Calculated properties

## Ba2Rh2Zn (R-3m), -0.8% biaxial strain in the (0001) plane
DFT-PBEsol results
frequency of the lowest Γ-point optical mode (negative values denote imaginary frequencies): 28.18 cm⁻¹

## tetragonal Mo8W (No. 139), +2.4% biaxial strain in the (100) plane
DFT-PBEsol results
frequency of the lowest Γ-point optical mode (negative values denote imaginary frequencies): 116.4 cm⁻¹

## orthorhombic PtGe, -1.5% biaxial strain in the (100) plane
DFT-r2SCAN results
frequency of the lowest Γ-point optical mode (negative values denote imaginary frequencies): 41.07 cm⁻¹

## hexagonal WNbTiN3 (No. 174)
DFT-PBEsol results
frequency of the lowest Γ-point optical mode (negative values denote imaginary frequencies): 245.6 cm⁻¹

## orthorhombic Pt2Nb (No. 71), on the lattice of NbCo2
PET-OMat-S (machine-learned potential) results
frequency of the lowest Γ-point optical mode (negative values denote imaginary frequencies): 166.8 cm⁻¹

## trigonal AlGa3As2Sb2 (No. 156)
DFT-PBEsol results
frequency of the lowest Γ-point optical mode (negative values denote imaginary frequencies): 35.99 cm⁻¹
directionally averaged lattice thermal conductivity κL at 300 K: 16.50 W/m·K
lattice thermal conductivity perpendicular to the c axis at 300 K: 18.90 W/m·K
c-axis lattice thermal conductivity at 300 K: 11.71 W/m·K
average lattice thermal conductivity of the isotopically pure crystal at 300 K: 16.77 W/m·K

## monoclinic GeIBr2 (No. 12), at 2 GPa
rVV10 results
frequency of the lowest Γ-point optical mode (negative values denote imaginary frequencies): 25.93 cm⁻¹

## monoclinic Al3CuIrW (No. 10)
DFT-PBEsol results
frequency of the lowest Γ-point optical mode (negative values denote imaginary frequencies): 94.86 cm⁻¹

## tetragonal Pt4Ir (No. 87), +2% uniaxial strain along [110], other dimensions held
DFT-HSE06 results
frequency of the lowest Γ-point optical mode (negative values denote imaginary frequencies): 73.70 cm⁻¹

## Cs2CdO2 (I4/mmm)
DFT-PBEsol results
frequency of the lowest Γ-point optical mode (negative values denote imaginary frequencies): 48.36 cm⁻¹

## monoclinic PbHfSr4O8 (No. 10), +2.25% shear strain between [001] and [010]
DFT-r2SCAN results
frequency of the lowest Γ-point optical mode (negative values denote imaginary frequencies): 32.03 cm⁻¹
mean clamped-ion dielectric constant: 3.957
n_avg (long-wavelength limit, mean over directions): 1.989

## HfNbC (R3m)
DFT-PBEsol results
frequency of the lowest Γ-point optical mode (negative values denote imaginary frequencies): 159.4 cm⁻¹

## trigonal InCdMoF6 (No. 149)
vdW-DF-cx results
frequency of the lowest Γ-point optical mode (negative values denote imaginary frequencies): 43.34 cm⁻¹

## cubic PdSrF6 (No. 225), +1% biaxial strain in the (001) plane
DFT-r2SCAN results
frequency of the lowest Γ-point optical mode (negative values denote imaginary frequencies): -26.96 cm⁻¹
mean clamped-ion dielectric constant: 2.151
n_avg (long-wavelength limit, mean over directions): 1.467
optical birefringence (extraordinary minus ordinary): 0.001

## monoclinic Sr2N2Cl (No. 15), -1% biaxial strain in the (001) plane
DFT-r2SCAN results
frequency of the lowest Γ-point optical mode (negative values denote imaginary frequencies): 81.36 cm⁻¹

## TiPdGe (F-43m), -0.75% biaxial strain in the (110) plane
DFT-r2SCAN results
frequency of the lowest Γ-point optical mode (negative values denote imaginary frequencies): 206.5 cm⁻¹

## hexagonal ZnTe (No. 181), +2.25% uniaxial strain along [0001]
DFT-r2SCAN results
frequency of the lowest Γ-point optical mode (negative values denote imaginary frequencies): 51.59 cm⁻¹

## trigonal V2SnSrO8 (No. 164), -4.5% biaxial strain in the (11-20) plane
DFT-r2SCAN results
frequency of the lowest Γ-point optical mode (negative values denote imaginary frequencies): -64.68 cm⁻¹
mean clamped-ion dielectric constant: 3.528
n_avg (long-wavelength limit, mean over directions): 1.878

## trigonal ScRbSbH (No. 156)
DFT-PBEsol results
frequency of the lowest Γ-point optical mode (negative values denote imaginary frequencies): 60.38 cm⁻¹
mean clamped-ion dielectric constant: 6.194
n_avg (long-wavelength limit, mean over directions): 2.489
optical birefringence (extraordinary minus ordinary): -0.582

## Sc2Ru4BCSi2 (Amm2)
DFT-HSE06 results
frequency of the lowest Γ-point optical mode (negative values denote imaginary frequencies): 68.01 cm⁻¹

## monoclinic GaIn3P2Sb2 (No. 5)
DFT-PBEsol results
frequency of the lowest Γ-point optical mode (negative values denote imaginary frequencies): 48.69 cm⁻¹

## orthorhombic V5Si (No. 65)
DFT-r2SCAN results
frequency of the lowest Γ-point optical mode (negative values denote imaginary frequencies): 144.8 cm⁻¹

## RuNO2F6 (Cmmm), at 3 GPa
r2SCAN+D3(BJ) results
frequency of the lowest Γ-point optical mode (negative values denote imaginary frequencies): -37.26 cm⁻¹

## L10 FeNi (No. 123), +1.5% uniaxial strain along [100]
DFT-HSE06 results
frequency of the lowest Γ-point optical mode (negative values denote imaginary frequencies): 217.4 cm⁻¹

## tetragonal Si3CGe2 (No. 119), -2.4% uniaxial strain along [110]
DFT-PBEsol results
frequency of the lowest Γ-point optical mode (negative values denote imaginary frequencies): 79.54 cm⁻¹

## InAl6N7 (R3m)
DFT-r2SCAN results
frequency of the lowest Γ-point optical mode (negative values denote imaginary frequencies): 69.00 cm⁻¹
mean clamped-ion dielectric constant: 4.655
n_avg (long-wavelength limit, mean over directions): 2.158

## In2GaAlP4 (R3m)
DFT-PBEsol results
frequency of the lowest Γ-point optical mode (negative values denote imaginary frequencies): 46.09 cm⁻¹

## tetragonal InAg3Zr4 (No. 123)
SevenNet-0 (machine-learned potential) results
frequency of the lowest Γ-point optical mode (negative values denote imaginary frequencies): 74.28 cm⁻¹

## hexagonal MoP (No. 187), +2.4% uniaxial strain along [1-100], other dimensions held
PET-MAD-S 1.6 (machine-learned potential) results
frequency of the lowest Γ-point optical mode (negative values denote imaginary frequencies): 328.9 cm⁻¹

## tetragonal GeSi7 (No. 115), +4.5% biaxial strain in the (001) plane
DFT-r2SCAN results
frequency of the lowest Γ-point optical mode (negative values denote imaginary frequencies): 116.9 cm⁻¹
directionally averaged lattice thermal conductivity κL at 300 K: 60.31 W/m·K
lattice thermal conductivity perpendicular to the c axis at 300 K: 72.32 W/m·K
c-axis lattice thermal conductivity at 300 K: 36.30 W/m·K
average lattice thermal conductivity of the isotopically pure crystal at 300 K: 66.96 W/m·K

## K2Li2SeTe (P4mm), +1.2% uniaxial strain along [110]
r2SCAN+D3(BJ) results
frequency of the lowest Γ-point optical mode (negative values denote imaginary frequencies): 81.48 cm⁻¹
mean clamped-ion dielectric constant: 3.948
n_avg (long-wavelength limit, mean over directions): 1.987

## Sn5GeAs6 (Cm)
r2SCAN+D3(BJ) results
frequency of the lowest Γ-point optical mode (negative values denote imaginary frequencies): 45.66 cm⁻¹